| Compound | System | Method | Remark | one third of the trace of the isotropic elastic dipole tensor, Tr(P)/3, in the +3 charge state with the Fermi energy at the valence-band edge (positive if the defect expands the lattice) [eV] |
|---|---|---|---|---|
| c-Si | La(i), in the lowest-lying minimum on its diffusion path | r2SCAN | this method missed its lab check | 23.6 |